When Ru₂CuAl (space group P4/mmm) is calculated with mBEEF, the theoretical band-gap energy is 0.0 eV.
We ran PET-MAD-S 1.6 (machine-learned potential) on ordered BaMg₀.₇₅Zn₀.₂₅ (space group P4/mmm) (+2.4% equibiaxial strain in (001), other strain components zero) and found that its elastic strain energy is 5.629 meV/atom and its mean in-plane normal stress in the tension-positive convention is 0.907 GPa.
We ran PET-MAD-S 1.6 (machine-learned potential) on Sc3In2N5 (space group Immm) and found that its lowest Γ-point phonon frequency excluding acoustic modes (imaginary reported as negative) is 114.3 1/cm.
When AuCd₂ (space group Immm) is calculated with DFT (r2SCAN), the electronic DOS in a window of about ±0.2 eV centered on the Fermi energy is 0.295 states/eV per atom and the mean carrier speed at the Fermi energy is 12.96 10⁵ m/s.
When Cu3AgO4 (space group Pmmm) is calculated with PBEsol+DMFT, the largest local d moment surviving at long times in the paramagnet is 0.880 Bohr magnetons and the largest equal-time local magnetic moment of any d shell is 0.964 Bohr magnetons.
We ran PET-OMAD-S (machine-learned potential) on TiCuAu (space group P6/mmm) and found that its mean atomic volume is 15 Å^3/atom.
We ran DFT-PBEsol on Pt₂NiAuAl₆ (space group P3m1) and found that its mean atomic volume is 16 Å^3/atom.
When CdRhCl₆ (space group R3̄) is calculated with MS0, the electronic DOS in a window of about ±0.2 eV centered on the Fermi energy is 0.779 states/eV per atom.
When VHfPtSe₆ (space group P3m1) is calculated with r2SCAN+rVV10 (remark: doubtful: it includes the strain energy of another functional's geometry), the formation energy is -0.9 eV/atom.
When Mo2RhCo (space group P4/mmm) is calculated with DFT-PBEsol, the compression modulus is 290 GPa.
We ran hybrid DFT (HSE06) on ordered MgGeS₁.₅Se₀.₅ (space group C2/m) and found that its theoretical band-gap energy is 1.1 eV.
When wolframite-type InTaO₄ (ε_biax = -1% in the (001) plane) is calculated with DFT (r2SCAN), the average electron effective mass is 1.09 m0.
When LiAgGa2Sn2Se8 (space group Imm2) is calculated with AM05, the theoretical band-gap energy is 0.2 eV.
When ordered HfZr₀.₂₅Ti₀.₇₅O (space group Cm) (ε_biax = +0.8% in the (010) plane) is calculated with DFT (r2SCAN), the electronic DOS in a window of about ±0.4 eV centered on the Fermi energy is 0.314 states/eV per atom, the elastic strain energy is 2.067 meV/atom and the mean in-plane normal stress in the tension-positive convention is 3.023 GPa.
When Hf₂CoCu₃Al₂ (space group P3m1) is calculated with DFT (r2SCAN), the electronic DOS in a window of about ±0.2 eV centered on the Fermi energy is 0.483 states/eV per atom.
We ran DFT (r2SCAN) on U₂Ir₂Sn (space group P4/mbm) (remark: doubtful: it includes the strain energy of another functional's geometry) and found that its formation energy is -0.6 eV/atom.
When HfNiSi3 (space group Cmmm) is calculated with DFT-PBEsol (remark: without LO-TO splitting), the maximum zone-center phonon frequency (no LO-TO splitting) is 524 1/cm.
When MnPtGa₂ (space group P4/mmm) is calculated with DFT-PBEsol (remark: not the ground state), the magnetic moment is 0.5 μB/atom.
We ran SCAN on BeHg₃S₄ (space group P4̄3m) (ε_biax = -1.2% in the (001) plane) and found that its theoretical minimum direct band gap is 0.865 eV.
We ran MACE-MPA-0 (machine-learned potential) on Cs2MgH4 (space group I4/mmm) and found that its G_VRH is 11.16 GPa, its Young's modulus (Voigt–Reuss–Hill average) is 28.42 GPa, its elastic constant C11 is 36.88 GPa, its elastic constant C12 is 12.50 GPa, its elastic constant C13 is 10.98 GPa and its elastic constant C33 is 45.67 GPa.
We ran hybrid DFT (HSE06) on Ge3Si4C3 (space group Cm) and found that its mean atomic volume is 14 Å^3/atom.
When YTaGa (space group P4/nmm) is calculated with AM05, the electronic DOS in a window of about ±0.2 eV centered on the Fermi energy is 0.759 states/eV per atom.
When Mg6GeO8 (space group Fm-3m) (-0.8% biaxial strain in the (001) plane) is calculated with mTASK (remark: doubtful), the hole effective mass (harmonic mean over directions) is 1.751 m0.
We ran vdW-DF-cx on TiReTe₄ (space group Pmmn) and found that its electronic DOS in a window of about ±0.4 eV centered on the Fermi energy is 0.502 states/eV per atom.